First-principles data

In₇GaSe₅S₃ in P3m1
functional: rVV10
calculated energy separation between the highest filled and lowest empty states: 0.093 eV

In₄GaAl₂As₇ in P1, neutral aluminum vacancy (V_Al) (site 1 of 2), 28-site supercell
functional: DFT (PBEsol)
calculated energy separation between the highest filled and lowest empty states: 0.000 eV

BaLa₂FeS₅ in I4/mcm, aluminum replacing iron (Al_Fe), site fraction 1/4
functional: HSEsol
calculated energy separation between the highest filled and lowest empty states: 0.031 eV
M_tot per cell: 11 μB
highest spin moment of any atom: 3.339 μB

SbTe in P3̄m1, manganese replacing antimony (Mn_Sb) (site 1 of 3), site fraction 1/18
functional: r2SCAN+D3(BJ)
remark: doubtful: the moment doesn't fit the electron count, so bands are partly filled on this k-mesh
calculated energy separation between the highest filled and lowest empty states: 0.000 eV